Computed values

At the PBEsol+DMFT level, Ru₂ZrHfSb₂ (No. 115) shows a largest lasting moment of a d shell in the paramagnet of 0.112 μB, a largest instantaneous moment of a d shell of 1.445 μB and a mass enhancement of the quasiparticles of 1.072.
According to PBEsol+DMFT, NiSi2P3 (Imm2) (+2% uniaxial strain along [100]) has a largest lasting moment of a d shell in the paramagnet of 0.109 μB, a largest instantaneous moment of a d shell of 0.989 μB and a mass enhancement of the quasiparticles of 1.283.
According to PBEsol+DMFT, A15 trivanadium silicide (No. 223) has a largest lasting moment of a d shell in the paramagnet of 0.271 μB, a largest instantaneous moment of a d shell of 1.872 μB and a mass enhancement of the quasiparticles of 1.296.
According to PBEsol+DMFT, MnHgBeSe₃ (No. 44) (on the lattice of BeHgCdSe3) has a largest lasting moment of a d shell in the paramagnet of 4.821 μB and a largest instantaneous moment of a d shell of 4.840 μB.